First-principles data

r²SCAN with HSE06 band edges run on BeCdSi2P4 in I-4, Li on Cd's site finished: transition level above valence band (0/-1) = 0.05 eV, transition level below conduction band (0/-1) = 2.01 eV
r²SCAN run on wurtzite ZnO in P63mc, Ga on Zn's site next to Sn on Zn's site finished: transition level above valence band (+3/+1) = 1.02 eV
r²SCAN with HSE06 band edges run on DyNbO₄ (dysprosium niobate) in I4₁/a, substitutional magnesium on the dysprosium site, at the allowed chemical potentials that minimize its formation energy finished: formation energy with Fermi level at valence band top (charge +2) = 0.31 eV, formation energy with Fermi level at valence band top (charge +1) = 1.18 eV, formation energy with Fermi level at valence band top (charge -1) = 3.36 eV
r²SCAN run on CsV2OS2 in P4/mmm, (001) surface, ending in half a plane of Cs over S (remark: The work function lies outside the usual range, so it may be wrong) finished: work function = 0.76 eV
r²SCAN with HSE06 band edges run on Sr₂GaTaO₆ (strontium gallium tantalate) in I4/m, vacancy on the strontium sublattice, at the allowed chemical potentials that minimize its formation energy (remark: further charges may be stable) finished: formation energy with Fermi level in mid gap = -0.14 eV
r²SCAN run on beta-gallium oxide in C2/m, substitutional lithium on the gallium site finished: transition level above valence band (+1/0) = 0.24 eV, transition level above valence band (0/-1) = 0.61 eV, transition level above valence band (-1/-2) = 0.84 eV
HSE06 run on C₁₂H₁₂BN₈Tl(001) in P1̄, terminated by H (out of NH) over a half-occupied layer of C₂H₂, C, H, N (out of NH) and Tl, from the bulk band edges finished: ionization potential = 5.86 eV
r²SCAN run on monoclinic hafnium oxide, substitutional silicon on the hafnium site adjacent to a vacancy on the hafnium sublattice (remark: Si_Hf–v_Hf can rearrange into a lower defect) finished: binding energy (positive if they attract) (Si_Hf(0) + v_Hf(-3) → Si_Hf–v_Hf(-3)) = 2.16 eV
r²SCAN+rVV10 run on MnPdTe₂ in R3m finished: site moments (Mn) = 4.00 μB, site moments (Pd) = -0.11 μB
r²SCAN with HSE06 band edges run on cubic gallium nitride, vacancy on the nitrogen sublattice, at the allowed chemical potentials that minimize its formation energy finished: formation energy with Fermi level in mid gap = 1.49 eV
r²SCAN run on Ba3MgGeN4 in Pnna, (011) surface, ending in half a plane of MgN2 over Ba finished: surface energy = 1.01 J/m²
r²SCAN+rVV10 run on Cu2Cd0.7Zn0.3GeTe4 in I-42m, random alloy finished: formation energy = -0.20 eV per atom
PBE0 run on HfZrO4 in Pc, Sc on Hf's site next to interstitial H, an ordered alloy finished: transition level above valence band (+1/0) = 0.92 eV, transition level above valence band (0/-2) = 4.61 eV
r²SCAN with HSE06 band edges run on Ag₂(NO₃)Br in Pnma, vacancy on the bromine sublattice, host decomposition products as atomic reservoirs (remark: By its imaginary polar vibration the perfect crystal would distort at 0 K, and these numbers are for the undistorted form) finished: formation energy with Fermi level at valence band top (charge +1) = -0.17 eV
r²SCAN run on NaCl-type sodium hydride(100), terminated by NaH over NaH, from the bulk band edges finished: ionization potential = 4.59 eV
HSE06 run on monoclinic ZrO2 in P21/c, Hf on Zr's site next to Sc on Zr's site (remark: the host may rearrange around Sc_Zr(+1)) finished: binding energy (positive if they attract) (Fermi level at the host's own trapped hole's level) = -0.03 eV
r²SCAN with HSE06 band edges run on NaNO in P2₁/c, substitutional fluorine on the oxygen site, Wyck. 4e, frac. coords [0.03, 0.15, 0.86] finished: unpaired electrons (charge +1) = 0.00, unpaired electrons (charge 0) = 1, unpaired electrons (charge -1) = 0.00
r²SCAN with HSE06 band edges run on chalcopyrite magnesium silicon phosphide, native phosphorus interstitial finished: transition level above valence band (+3/+1) = 0.14 eV, transition level below conduction band (+3/+1) = 1.86 eV, transition level above valence band (+1/0) = 1.01 eV, transition level below conduction band (+1/0) = 0.99 eV, transition level above valence band (0/-1) = 1.31 eV, transition level below conduction band (0/-1) = 0.69 eV
r²SCAN run on FeMo3S4 in P-1, (100) surface, ending in Fe over S, from the bulk band edges finished: electron affinity = 4.48 eV
r²SCAN+rVV10 with HSE06 band edges run on BiInS₃ in P2₁/m, substitutional fluorine on the sulfur site, Wyck. 2e, frac. coords [0.43, 0.25, 0.15] (remark: further charges may be stable) finished: unpaired electrons (charge +1) = 0.00, unpaired electrons (charge 0) = 1
r²SCAN run on Y₂Pt(100) in Pnma, terminated by a half-occupied layer of Y over Y and Pt finished: work function = 2.75 eV
HSE06 run on ZrSiO₄ (zirconium silicate) in I4₁/amd, vacancy on the silicon sublattice adjacent to interstitial hydrogen (remark: the host may rearrange around v_Si–H_i(0)) finished: net spin moment (charge 0) = 1 μB
HSE06 run on Li₃Sr₂NbN₄(010) in Pnnm, terminated by a half-occupied layer of N over a half-occupied layer of Sr, a half-occupied layer of N and Li₂Nb, from the bulk band edges finished: ionization potential = 4.67 eV
r²SCAN with HSE06 band edges run on CsK2Ho(PO4)2 in P-3m1, O vacancy, site 2d at 1/3 2/3 0.92, in the growth that favours it most (remark: further charges may be stable) finished: formation energy with Fermi level at valence band top (charge +2) = -3.33 eV, formation energy with Fermi level at valence band top (charge +1) = -1.87 eV, formation energy with Fermi level at valence band top (charge 0) = 0.65 eV